DFT results

Within DFT (r2SCAN), an O atom (bonded to 3 In and 1 Ga; 3.75 Å from the defect) at interstitial H (charge -1; as a hydroxyl; nearest metals Zn at 2.4 Å, Ga at 2.4 Å, Zn at 2.7 Å, In at 3.1 Å and In at 3.3 Å) in am-InGaZnO4 (remark: not checked against measurements; a learned potential made the glass; metals trap two of the electrons, and in HSE06 such forms are almost never as stable as charge +1; includes a lasting rearrangement of the glass; without the cell's charged background, about 0.2 eV higher per unit of positive charge; with the core hole its sign may differ) is found to have an initial-state O 1s binding-energy shift (relative to its element's mean in the defect-free film) of -0.30 eV and an initial-state O 1s binding-energy shift (relative to the same atom without the defect) of 0.26 eV.